First-principles data

Sr5Si2N6 (C2/c, monoclinic), element: N, hole: whole; r2SCAN, with a whole hole; energy of the first inflection in the nitrogen K-edge XANES in the full core-hole (FCH) approximation: 397.1 eV; energy of the first absorption maximum at the nitrogen K edge in the full-core-hole (FCH) approximation: 403.8 eV; absorption cross-section at the first N K-edge peak with a full core hole: 1.672 Mb; position of the nitrogen K-edge absorption maximum in the full core-hole (FCH) approximation: 403.8 eV